Calculated properties

According to DFT-PBEsol, BaSrCa₄P₂Bi₂ (I4mm) (remark: doubtful) has a direction-averaged optical dielectric constant of 9.558 and a long-wavelength refractive index n∞ averaged over polarisation directions of 3.092.
According to DFT-PBEsol, higher manganese silicide Mn₄Si₇ (remark: doubtful) has a direction-averaged optical dielectric constant of 26.29 and a long-wavelength refractive index n∞ averaged over polarisation directions of 5.127.